Computed values

Calculations on the Sc-H pair (Sc_Hf–H_i) in HfZrO4 in Pc (total magnetic moment 0 μB for q = 0 and 1 μB for q = -1) with HSE (remark: one charge is never the lowest (negative U); the host also self-traps holes; such values missed their lab check) yield an emission linewidth at 0 K for hole capture by the -1 charge state of 0.62 eV.
Calculations on W in an interstitial position (W_i) in α-Al2O3 (total magnetic moment 2 μB for q = +2 and 1 μB for q = +1) with DD-r2SCAN (remark: such values missed their lab check) yield a photoluminescence linewidth at 0 K for recombination of a conduction-band electron with the defect in charge state +2 of 0.74 eV and an emission linewidth at 0 K for hole capture by the +1 charge state of 0.75 eV.
With HISS, we obtain for the P-H pair (P_Si–H_i) in alpha-quartz SiO2 in P3221 (net spin moment: 1 μB for charge -1, 0 μB for charge -2, metastable defect configuration for charge -1) (remark: one charge is never the lowest (negative U); the pair isn't bound at some charges; such values missed their lab check) a photoluminescence linewidth at 0 K for recombination of a conduction-band electron with the defect in charge state -1 of 0.68 eV and an emission linewidth at 0 K for hole capture by the -2 charge state of 0.65 eV.
With r²SCAN, we obtain for a Bi atom occupying a B lattice site (Bi_B) in cubic BAs in F-43m (total magnetic moment 1 μB for q = +1 and 0 μB for q = 0) (remark: such values missed their lab check) a photoluminescence linewidth at 0 K for recombination of a conduction-band electron with the defect in charge state +1 of 0.04 eV and an emission linewidth at 0 K for hole capture by the 0 charge state of 0.10 eV.
Calculations on a Pd atom occupying an In lattice site (Pd_In) in ZB InP (total magnetic moment 2 μB for q = +1 and 3 μB for q = 0) with DD-r2SCAN (remark: the same atoms are lower as another defect; the spin is unsure; such values missed their lab check) yield a photoluminescence linewidth at 0 K for recombination of a conduction-band electron with the defect in charge state +1 of 0.12 eV.
Calculations on a Hg atom occupying a Mg lattice site (Hg_Mg) in B1 MgO (total magnetic moment 1 μB for q = +1 and 0 μB for q = 0) with HSE (remark: such values missed their lab check) yield a photoluminescence linewidth at 0 K for recombination of a conduction-band electron with the defect in charge state +1 of 0.70 eV.
Calculations on Ti on Hf's site next to interstitial N in monoclinic HfO2 in P21/c (net spin 1 μB at charge 0 and 0 μB at charge -1) with r²SCAN (remark: one charge is never the lowest (negative U); such values missed their lab check) yield a photoluminescence linewidth at 0 K for recombination of a conduction-band electron with the defect in charge state 0 of 0.55 eV.
With r²SCAN, we obtain for a vacancy of Ge next to interstitial H in zinc-blende SiGe in F-43m (an ordered alloy, net spin 0 μB at charge -1 and 1 μB at charge -2) (remark: the same atoms are lower as another defect; the spin is unsure; such values missed their lab check) an emission linewidth at 0 K for hole capture by the -2 charge state of 0.09 eV.
Calculations on the C-Hf pair (C_Si–Hf_Si) in beta-Si3N4 (net spin moment: 1 μB for charge +1, 0 μB for charge 0, metastable defect configuration for charge +1) with HISS (remark: such values missed their lab check) yield a photoluminescence linewidth at 0 K for recombination of a conduction-band electron with the defect in charge state +1 of 0.55 eV.
Calculations on a Cu atom occupying a Si lattice site (Cu_Si) in 3C-SiC (total magnetic moment 3 μB for q = 0 and 2 μB for q = -1) with HSE (remark: the spin is unsure; such values missed their lab check) yield an emission linewidth at 0 K for hole capture by the -1 charge state of 0.32 eV.
Calculations on a N interstitial (N_i) in w-AlN (total magnetic moment 1 μB for q = 0 and 0 μB for q = -1) with HSE (remark: such values missed their lab check) yield an emission linewidth at 0 K for hole capture by the -1 charge state of 0.51 eV.
With r²SCAN, we obtain for a Co atom occupying an Al lattice site (Co_Al) in rhombohedral LaAlO3 (total magnetic moment 3 μB for q = -1 and 2 μB for q = -2) (remark: such values missed their lab check) an emission linewidth at 0 K for hole capture by the -2 charge state of 0.48 eV.
Calculations on C in an interstitial position (C_i) in monoclinic ZrO2 in P21/c (net spin moment: 1 μB for charge -1, 0 μB for charge -2, metastable defect configuration for charge -1) with r²SCAN (remark: one charge is never the lowest (negative U); the host also self-traps holes; such values missed their lab check) yield an emission linewidth at 0 K for hole capture by the -2 charge state of 0.52 eV.
Calculations on an O atom occupying a Sb lattice site (O_Sb) in zinc-blende GaSb (net spin moment: 1 μB for charge 0, 0 μB for charge -1, metastable defect configuration for charge -1) with HSE (remark: one charge is never the lowest (negative U); such values missed their lab check) yield an emission linewidth at 0 K for hole capture by the -1 charge state of 0.13 eV.
With DD-r2SCAN, we obtain for S on Si's site next to Te on Si's site in diamond cubic Si in Fd-3m (net spin 1 μB at charge +1 and 0 μB at charge 0) (remark: depends on the cell's size; such values missed their lab check) a photoluminescence linewidth at 0 K for recombination of a conduction-band electron with the defect in charge state +1 of 0.03 eV and an emission linewidth at 0 K for hole capture by the 0 charge state of 0.04 eV.
With HSE, we obtain for a Rh atom occupying an In lattice site (Rh_In) in c-In2O3 (6-coordinate In site, mean In–O bond length 2.18 Å, spin-only moments 1 μB (charge +1) and 0 μB (charge 0)) (remark: the host also self-traps holes; such values missed their lab check) an emission linewidth at 0 K for hole capture by the 0 charge state of 0.42 eV.